First-principles data

As1 Nb2 Zr1 (Cmcm) / r2SCAN meta-GGA / K0 163 GPa
SrRh3Cu2 (P6/mmm) / r2SCAN meta-GGA / plasma frequency 3.65 eV / root-mean-square Fermi velocity 3.93 ×10⁵ m/s / product of electrical resistivity ρ and carrier mean free path λ 15.9 ×10⁻¹⁶ Ω m² / ωp,min 2.64 eV / largest principal plasma frequency 4.06 eV / resistivity × MFP along the best axis 13.3 ×10⁻¹⁶ Ω m²
Ce3 N6 U1 (R-3) / r2SCAN meta-GGA / E(VB) − E(VB−1) 0.00 eV
C₁₈H₁₂F₃NO₃ (P-1) / r²SCAN+rVV10 shifted to the HSE06 gap / direct absorption edge (α = 1 μm⁻¹) 3.62 eV / calculated absorption onset relative to the band gap 0.02 eV / direct absorption edge (α = 10 μm⁻¹) 3.65 eV / α_direct at λ = 589 nm 0.00 per μm / theoretical maximum power conversion efficiency of a 0.5 μm thick solar cell from direct absorption 0.8 %
Ag3ReBr8 (C222) / r²SCAN+rVV10 / PDOS(EF) of silver 4d orbitals per eV per atom of Ag 0.47 / PDOS(EF) of rhenium 5d orbitals per eV per atom of Re 0.43 / PDOS(EF) of bromine 4p orbitals per eV per atom of Br 0.37
B8 Cr1 Ta3 (P6/mmm) / r2SCAN meta-GGA / unscreened Drude plasma energy 5.41 eV / unscreened plasma energy (minimum over polarisation directions) 4.08 eV / localized surface plasmon resonance quality factor −ε1/ε2 at 633 nm 0.60 / solar-weighted absorptance of an optically thick sample 31 % / T_vis of a 10 nm film 23 % / hyperbolic bandwidth 0.00 eV
Ba1 Ga4 Ir1 (Pmma) / r2SCAN meta-GGA / heat of formation -0.5 eV/atom
Sc2Ni3Rh3 (Pmmm) / r2SCAN meta-GGA (remark: metallic, and in good metals electrons carry most of the heat) / ratio of bulk modulus to shear modulus 2.44 / longitudinal elastic wave velocity (vl) 5.57 km s⁻¹ / shear sound velocity 2.87 km s⁻¹ / mean sound speed 3.21 km s⁻¹ / T_Debye 399 K / κ_min 1.1 W/(m·K)